{"formula": "thermal ALD of Rh on Rh(111) from Rh(hfac)(CO)2, then NH3", "case": "doses: 10 Pa for 2 s then 100 Pa for 10 s, with 5 s purges, hfac: hexafluoroacetylacetonate", "xc": "a mean-field microkinetic model on optB88-vdW//rev-vdW-DF2 (worse than guessing on published processes)", "remark": "this model missed its lab check; the model has no sink for the precursor's carbon, so any that stays limits growth; self-limited growth", "net Rh growth per cycle (400 °C) [atoms/nm²]": 2.9}
{"formula": "thermal ALD of RhSi on Si-terminated MnP-type RhSi(011) (axes b < a < c) from Rh(acac)(CO)2, then Si3H8", "case": "doses: 10 Pa for 2 s then 100 Pa for 10 s, with 5 s purges, acac: acetylacetonate", "xc": "a mean-field microkinetic model on optB88-vdW//rev-vdW-DF2 (worse than guessing on published processes)", "remark": "this model missed its lab check; growth from the precursor alone may be false; the precursor already loosens a ligand as it lands; the model has no sink for the precursor's carbon, so any that stays limits growth; saturation is unsure, as dense layers rebuild the surface; no growth of RhSi, with solid C favoured; that may be false, as this functional puts deposition too far uphill; not yet steady", "net Rh growth per cycle (100 °C) [atoms/nm²]": 0.012, "net Si growth per cycle (100 °C) [atoms/nm²]": 0.016}